DFT results

Within GAM, hexagonal ZrCu₃ (P6₃/mmc) is found to have a computed Eg of 0.00 eV.

Within DSH, monoclinic Sb₂TeSeBr₂ (Pm) is found to have a computed Eg of 1.44 eV.

Within HSE03, the monoclinic Pd₂GeSi (100) surface (P2₁) (14.8 Å film) is found to have a computed Eg of 0.00 eV.

Within GGA-PBEsol, tetragonal Ag₂UF₈ (I4/mmm) is found to have a computed Eg of 0.95 eV.